Calculated properties

crystal; symmetry; theory; computed band gap [eV]
indium disilicate (In2Si2O7); P21/c; hybrid DFT (HSE06); 4.64